First-principles data

Tl₂SnAs₂O₆ in R-3m, #166 was studied in r2SCAN+rVV10, where its shear modulus equals 26 GPa and its Young's modulus equals 68 GPa.